First-principles data

Q: What does r²SCAN on r²SCAN+rVV10 geometries give for a surface In atom (bonded to 5 O, and to Cl of the adsorbate; 0.9 Å below the adsorbate-free surface's top heavy atom; one of 2 alike) beside reacted Cl2 (split into Cl (on O) and Cl (on In)) on bare bixbyite In2O3(111) (coverage 0.56 per nm²) (remark: other products may be lower)?
A: The In Bader charge (ground state) is 1.91 e and the In Bader charge (core-hole state, incl. hole charge) is 2.32 e.